When gaseous Al(OiPr) (name: isopropoxoaluminium) is calculated with G0W0@ωB97X-D3(BJ)//ωB97X-D3(BJ) (remark: not checked against measurements), the binding energy of occupied level 8, counted from the highest, with levels of like energy grouped is 16.8 eV, the binding energy of occupied level 9, counted from the highest, with levels of like energy grouped is 19.7 eV, the binding energy of occupied level 10, counted from the highest, with levels of like energy grouped is 22.6 eV, the binding energy of occupied level 11, counted from the highest, with levels of like energy grouped is 24.6 eV and the binding energy of occupied level 12, counted from the highest, with levels of like energy grouped is 30.3 eV.

We ran G0W0@ωB97X-D3(BJ)//ωB97X-D3(BJ) on gaseous Ge(OH)2 (name: dihydroxogermanium) (remark: not checked against measurements) and found that its binding energy of occupied level 8, counted from the highest, with levels of like energy grouped is 30.4 eV and its binding energy of occupied level 9, counted from the highest, with levels of like energy grouped is 31.1 eV.

When gaseous InCl2(NSi2H6) (name: dichloro(disilylamido)indium) is calculated with G0W0@ωB97X-D3(BJ)//ωB97X-D3(BJ) (remark: not checked against measurements), the binding energy of occupied level 8, counted from the highest, with levels of like energy grouped is 13.6 eV, the binding energy of occupied level 9, counted from the highest, with levels of like energy grouped is 13.8 eV, the binding energy of occupied level 10, counted from the highest, with levels of like energy grouped is 13.8 eV, the binding energy of occupied level 11, counted from the highest, with levels of like energy grouped is 15.3 eV, the binding energy of occupied level 12, counted from the highest, with levels of like energy grouped is 17.5 eV and the binding energy of occupied level 13, counted from the highest, with levels of like energy grouped is 18.6 eV.

We ran G0W0@ωB97X-D3(BJ)//ωB97X-D3(BJ) on gaseous GaMe2(OH) (name: hydroxodimethylgallium) (remark: not checked against measurements) and found that its binding energy of occupied level 8, counted from the highest, with levels of like energy grouped is 25.8 eV and its binding energy of occupied level 9, counted from the highest, with levels of like energy grouped is 30.0 eV.

When gaseous [InF3]2 (name: indium trifluoride dimer) is calculated with G0W0@ωB97X-D3(BJ)//ωB97X-D3(BJ) (remark: not checked against measurements), the binding energy of occupied level 8, counted from the highest, with levels of like energy grouped is 16.9 eV, the binding energy of occupied level 9, counted from the highest, with levels of like energy grouped is 18.1 eV, the binding energy of occupied level 10, counted from the highest, with levels of like energy grouped is 18.5 eV, the binding energy of occupied level 11, counted from the highest, with levels of like energy grouped is 27.0 eV, the binding energy of occupied level 12, counted from the highest, with levels of like energy grouped is 27.4 eV and the binding energy of occupied level 13, counted from the highest, with levels of like energy grouped is 35.9 eV.

When gaseous Mg(OH)(OiPr) (name: hydroxo(isopropoxo)magnesium) is calculated with G0W0@ωB97X-D3(BJ)//ωB97X-D3(BJ) (remark: not checked against measurements), the binding energy of occupied level 8, counted from the highest, with levels of like energy grouped is 16.0 eV, the binding energy of occupied level 9, counted from the highest, with levels of like energy grouped is 16.1 eV, the binding energy of occupied level 10, counted from the highest, with levels of like energy grouped is 18.9 eV, the binding energy of occupied level 11, counted from the highest, with levels of like energy grouped is 22.2 eV, the binding energy of occupied level 12, counted from the highest, with levels of like energy grouped is 24.0 eV and the binding energy of occupied level 13, counted from the highest, with levels of like energy grouped is 29.4 eV.

We ran G0W0@ωB97X-D3(BJ)//ωB97X-D3(BJ) on gaseous Al(SiMe3)Cl2 (name: dichloro(trimethylsilyl)aluminium) (remark: not checked against measurements) and found that its binding energy of occupied level 8, counted from the highest, with levels of like energy grouped is 14.2 eV, its binding energy of occupied level 9, counted from the highest, with levels of like energy grouped is 14.6 eV, its binding energy of occupied level 10, counted from the highest, with levels of like energy grouped is 14.6 eV, its binding energy of occupied level 11, counted from the highest, with levels of like energy grouped is 15.0 eV, its binding energy of occupied level 12, counted from the highest, with levels of like energy grouped is 16.2 eV and its binding energy of occupied level 13, counted from the highest, with levels of like energy grouped is 22.3 eV.

We ran G0W0@ωB97X-D3(BJ)//ωB97X-D3(BJ) on gaseous ZnCl(OMe) (name: chloro(methoxo)zinc) (remark: not checked against measurements) and found that its binding energy of occupied level 8, counted from the highest, with levels of like energy grouped is 18.3 eV, its binding energy of occupied level 9, counted from the highest, with levels of like energy grouped is 18.4 eV, its binding energy of occupied level 10, counted from the highest, with levels of like energy grouped is 22.2 eV, its binding energy of occupied level 11, counted from the highest, with levels of like energy grouped is 24.8 eV and its binding energy of occupied level 12, counted from the highest, with levels of like energy grouped is 30.2 eV.

When gaseous GeH2F2 (name: difluorogermane) is calculated with G0W0@ωB97X-D3(BJ)//ωB97X-D3(BJ) (remark: not checked against measurements), the binding energy of occupied level 8, counted from the highest, with levels of like energy grouped is 20.1 eV and the binding energy of occupied level 9, counted from the highest, with levels of like energy grouped is 36.5 eV.

We ran G0W0@ωB97X-D3(BJ)//ωB97X-D3(BJ) on gaseous AlMe2(acac) (name: (acetylacetonato)dimethylaluminium) (remark: not checked against measurements) and found that its binding energy of occupied level 8, counted from the highest, with levels of like energy grouped is 13.2 eV, its binding energy of occupied level 9, counted from the highest, with levels of like energy grouped is 13.8 eV, its binding energy of occupied level 10, counted from the highest, with levels of like energy grouped is 14.2 eV, its binding energy of occupied level 11, counted from the highest, with levels of like energy grouped is 14.8 eV, its binding energy of occupied level 12, counted from the highest, with levels of like energy grouped is 14.9 eV and its binding energy of occupied level 13, counted from the highest, with levels of like energy grouped is 15.3 eV.

We ran G0W0@ωB97X-D3(BJ)//ωB97X-D3(BJ) on gaseous ZnMe2(NMe3) (name: dimethyl(trimethylamine)zinc) (remark: not checked against measurements) and found that its binding energy of occupied level 8, counted from the highest, with levels of like energy grouped is 13.6 eV, its binding energy of occupied level 9, counted from the highest, with levels of like energy grouped is 13.9 eV, its binding energy of occupied level 10, counted from the highest, with levels of like energy grouped is 14.6 eV, its binding energy of occupied level 11, counted from the highest, with levels of like energy grouped is 15.4 eV, its binding energy of occupied level 12, counted from the highest, with levels of like energy grouped is 16.6 eV and its binding energy of occupied level 13, counted from the highest, with levels of like energy grouped is 17.0 eV.

When gaseous GaH2(NMe2) (name: (dimethylamido)dihydridogallium) is calculated with G0W0@ωB97X-D3(BJ)//ωB97X-D3(BJ) (remark: not checked against measurements), the binding energy of occupied level 8, counted from the highest, with levels of like energy grouped is 15.5 eV, the binding energy of occupied level 9, counted from the highest, with levels of like energy grouped is 16.5 eV, the binding energy of occupied level 10, counted from the highest, with levels of like energy grouped is 20.2 eV, the binding energy of occupied level 11, counted from the highest, with levels of like energy grouped is 22.9 eV, the binding energy of occupied level 12, counted from the highest, with levels of like energy grouped is 25.9 eV and the binding energy of occupied level 13, counted from the highest, with levels of like energy grouped is 27.6 eV.

We ran G0W0@ωB97X-D3(BJ)//ωB97X-D3(BJ) on gaseous Zn(tBu)2 (name: bis(tert-butyl)zinc) (remark: not checked against measurements) and found that its binding energy of occupied level 8, counted from the highest, with levels of like energy grouped is 14.7 eV, its binding energy of occupied level 9, counted from the highest, with levels of like energy grouped is 14.8 eV, its binding energy of occupied level 10, counted from the highest, with levels of like energy grouped is 15.1 eV, its binding energy of occupied level 11, counted from the highest, with levels of like energy grouped is 15.2 eV, its binding energy of occupied level 12, counted from the highest, with levels of like energy grouped is 16.0 eV and its binding energy of occupied level 13, counted from the highest, with levels of like energy grouped is 16.3 eV.

When gaseous borazine is calculated with G0W0@ωB97X-D3(BJ)//ωB97X-D3(BJ) (remark: not checked against measurements), the binding energy of occupied level 8, counted from the highest, with levels of like energy grouped is 26.4 eV and the binding energy of occupied level 9, counted from the highest, with levels of like energy grouped is 28.0 eV.

We ran G0W0@ωB97X-D3(BJ)//ωB97X-D3(BJ) on gaseous GaI3 (name: gallium triiodide) (remark: not checked against measurements) and found that its binding energy of occupied level 8, counted from the highest, with levels of like energy grouped is 27.7 eV.

When gaseous ZnMe(GeH3) (name: (germyl)(methyl)zinc) is calculated with G0W0@ωB97X-D3(BJ)//ωB97X-D3(BJ) (remark: not checked against measurements), the binding energy of occupied level 8, counted from the highest, with levels of like energy grouped is 21.9 eV.

We ran G0W0@ωB97X-D3(BJ)//ωB97X-D3(BJ) on gaseous SnCl3(OPh) (name: trichloro(phenoxo)tin) (remark: not checked against measurements) and found that its binding energy of occupied level 8, counted from the highest, with levels of like energy grouped is 12.9 eV, its binding energy of occupied level 9, counted from the highest, with levels of like energy grouped is 13.0 eV, its binding energy of occupied level 10, counted from the highest, with levels of like energy grouped is 13.9 eV, its binding energy of occupied level 11, counted from the highest, with levels of like energy grouped is 14.2 eV, its binding energy of occupied level 12, counted from the highest, with levels of like energy grouped is 14.8 eV and its binding energy of occupied level 13, counted from the highest, with levels of like energy grouped is 15.9 eV.

We ran G0W0@ωB97X-D3(BJ)//ωB97X-D3(BJ) on gaseous In(OMe)3 (name: trimethoxoindium) (remark: not checked against measurements) and found that its binding energy of occupied level 8, counted from the highest, with levels of like energy grouped is 16.2 eV, its binding energy of occupied level 9, counted from the highest, with levels of like energy grouped is 21.7 eV, its binding energy of occupied level 10, counted from the highest, with levels of like energy grouped is 25.1 eV and its binding energy of occupied level 11, counted from the highest, with levels of like energy grouped is 30.2 eV.

When gaseous AlCl2(OH) (name: dichloro(hydroxo)aluminium) is calculated with G0W0@ωB97X-D3(BJ)//ωB97X-D3(BJ) (remark: not checked against measurements), the binding energy of occupied level 8, counted from the highest, with levels of like energy grouped is 15.2 eV, the binding energy of occupied level 9, counted from the highest, with levels of like energy grouped is 18.1 eV, the binding energy of occupied level 10, counted from the highest, with levels of like energy grouped is 25.4 eV and the binding energy of occupied level 11, counted from the highest, with levels of like energy grouped is 31.4 eV.